DFT results

Calculations on zinc-blende HgSe (F-43m) (+1.5% biaxial strain in the (001) plane) with MACE-MPA-0 (machine-learned potential) yield a lowest zone-center optical phonon frequency (negative if imaginary) of 98.29 cm-1.
Calculations on InGaPSb (P3m1) (+2% biaxial strain in the (0001) plane) with PET-MAD-S 1.6 (machine-learned potential) yield a lowest zone-center optical phonon frequency (negative if imaginary) of 48.33 cm-1.
Calculations on ordered Hf₀.₇₅Zr₀.₂₅O₂ (#111) with BLYP yield a lowest zone-center optical phonon frequency (negative if imaginary) of -50.15 cm-1, a mean electronic dielectric constant ε∞ of 5.059, a directionally averaged long-wavelength refractive index of 2.249 and an optical birefringence (extraordinary minus ordinary) of -0.150.
With PBEsol, we obtain for rutile TiO2 (P42/mnm) (+1.5% biaxial strain in the (001) plane, other dimensions held) a lowest zone-center optical phonon frequency (negative if imaginary) of -103.3 cm-1.
Calculations on PbHfO2S (P4/mmm) (at 3 GPa) with PBE yield a lowest zone-center optical phonon frequency (negative if imaginary) of -155.4 cm-1.
Calculations on CsCl-type ScRu (+3% equibiaxial strain in (111), other strain components zero) with LDA yield a lowest zone-center optical phonon frequency (negative if imaginary) of 197.2 cm-1.
With rev-vdW-DF2, we obtain for hexagonal-diamond Ge (P63/mmc) a lowest zone-center optical phonon frequency (negative if imaginary) of 47.03 cm-1.
With PBE, we obtain for Tl₃ClBr₂ (#187) ((0001) plane strained biaxially by +2.4%) a lowest zone-center optical phonon frequency (negative if imaginary) of 15.11 cm-1.
With vdW-DF-cx, we obtain for LaNbO₃ (#221) a lowest zone-center optical phonon frequency (negative if imaginary) of -33.00 cm-1.
With PBE, we obtain for rock-salt TiN (Fm-3m) (-0.75% biaxial strain in the (110) plane) a lowest zone-center optical phonon frequency (negative if imaginary) of 509.6 cm-1.
Calculations on Zn2TeS (P-4m2) with PBE yield a lowest zone-center optical phonon frequency (negative if imaginary) of 66.69 cm-1.
With PBE, we obtain for thortveitite (scandium disilicate) (#12) a lowest zone-center optical phonon frequency (negative if imaginary) of 131.2 cm-1.
Calculations on ordered Cd₀.₅Hg₀.₅Se (#156) ((11-20) plane strained biaxially by -1.5%) with PET-MAD-S 1.6 (machine-learned potential) yield a lowest zone-center optical phonon frequency (negative if imaginary) of 22.14 cm-1.
With PBE, we obtain for ordered CdS₀.₅Te₀.₅ (#115) ((110) plane strained biaxially by +1.5%) a lowest zone-center optical phonon frequency (negative if imaginary) of 41.20 cm-1.
Calculations on wurtzite zinc oxide (#186) with PBEsol yield a lowest zone-center optical phonon frequency (negative if imaginary) of 88.49 cm-1.
Calculations on ordered Mg₀.₅Cd₀.₅Te (#115) with PBE yield a lowest zone-center optical phonon frequency (negative if imaginary) of 44.52 cm-1 and a mean electronic dielectric constant ε∞ of 6.875.
Calculations on WC-type tantalum carbide with PBEsol yield a lowest zone-center optical phonon frequency (negative if imaginary) of 503.1 cm-1.
With PET-MAD-S 1.6 (machine-learned potential), we obtain for RuNbN2 (P4/mmm) (at 3 GPa) a lowest zone-center optical phonon frequency (negative if imaginary) of -218.9 cm-1.
Calculations on Ga₄N₃P (#215) with PBEsol yield a lowest zone-center optical phonon frequency (negative if imaginary) of 148.9 cm-1.
Calculations on monoclinic indium monoselenide (+0.75% [010] uniaxial strain) with PBE+D3 yield a lowest zone-center optical phonon frequency (negative if imaginary) of 49.62 cm-1.
Calculations on Ge₈SiC (#44) with PET-OMat-S (machine-learned potential) yield a lowest zone-center optical phonon frequency (negative if imaginary) of 62.10 cm-1.
With PET-OMat-S (machine-learned potential), we obtain for Ga₅AlAs₆ (#8) a lowest zone-center optical phonon frequency (negative if imaginary) of 55.85 cm-1.
Calculations on ordered Sn₀.₅Ge₀.₂₅Si₀.₂₅O₂ (#35) ((010) plane strained biaxially by +1.5%) with PBE yield a lowest zone-center optical phonon frequency (negative if imaginary) of 139.9 cm-1.
Calculations on LiAlS2 (Pmmm) with PBEsol yield a lowest zone-center optical phonon frequency (negative if imaginary) of -49.59 cm-1.